When Ba3Zn3Sc2S9 in C2/c, #15 (ISPIN = 1) is calculated with DFT (r2SCAN), the average volume per atom is 23.8 Å^3/atom.